Computed values

compound & symmetry & system & method & remark & result \\
\hline
rutile stannic oxide & - & cadmium at the tin position, 1 of 8 replaced & r2SCAN+rVV10 & doubtful: the moment doesn't fit the electron count, so bands are partly filled on this k-mesh & cell spin magnetic moment 1.82 μ_B; largest on-site spin moment 0.235 μ_B \\
tetragonal Zr$_2$TiNbN$_4$ & P4mm, no. 99 & neutral titanium vacancy defect, simulation box of 32 atoms & r2SCAN & - & electronic density of states near the Fermi level (within about 0.4 eV) 0.365 states/eV per atom \\